Simulation summary

formula	symmetry	theory	result
RhPdCuGe	F-43m	HSE06 hybrid DFT	theoretical energy band gap 0.00 eV
C10H16N2O8	P-1	r2SCAN + SOC	SOC-induced valence-band spin splitting 0.00 meV; valence-band spin-splitting coefficient α 0.00 eV Å; conduction-electron spin splitting 0.00 meV; k-linear conduction-band spin-splitting coefficient 0.00 eV Å
Sr4InP	P4/mmm	r2SCAN meta-GGA	Sr–P nearest-neighbor distance 3.30 Å; Sr–In nearest-neighbor distance 3.38 Å
Sc3S4	C2/m	r2SCAN meta-GGA	imaginary part of the dielectric constant due to interband transitions at 3 eV 2.6; imaginary part of the dielectric constant due to interband transitions at 5 eV 7.3
Y3RhPt2InGe2	Amm2	r2SCAN meta-GGA	E_form -1.09 eV atom⁻¹
YScPtZn	F-43m	r2SCAN meta-GGA	reflectivity (450 nm) 24 %; reflectivity (550 nm) 38 %; reflectivity (633 nm) 54 %; reflectivity (650 nm) 56 %
Ba2AuZn3	Fmmm	r2SCAN meta-GGA	stiffness coefficient c44 12.2 GPa; stiffness coefficient c55 7.7 GPa; stiffness coefficient c66 8.0 GPa
BaZn4	I4/mmm	r2SCAN meta-GGA	N(EF) 0.59 per eV per atom
Ag2ZnNiF6	P-1	r2SCAN+U shifted to the HSE06 gap	photon energy at which the direct absorption coefficient reaches 1 μm⁻¹ 4.51 eV; theoretical absorption onset energy minus bandgap 0.69 eV; photon energy at which the direct absorption coefficient reaches 10 μm⁻¹ 6.60 eV; direct absorption coefficient at 589 nm 0.00 per μm; theoretical maximum power conversion efficiency of a 0.5 μm thick solar cell from direct absorption 0.0 %
CsRbNaCl3	P21/m	r2SCAN+rVV10	electron mass 7° off the ab-plane normal 0.42 m0; b-axis electron effective mass 0.43 m0; electron effective mass at 7° from the a axis 0.46 m0
Ca2Cu5Zn5	Pmmm	r2SCAN meta-GGA	ρλ along the worst axis 12.4 ×10⁻¹⁶ Ω m²
CaSc3Ag4	P4/mmm	r2SCAN meta-GGA	ρλ along the worst axis 11.3 ×10⁻¹⁶ Ω m²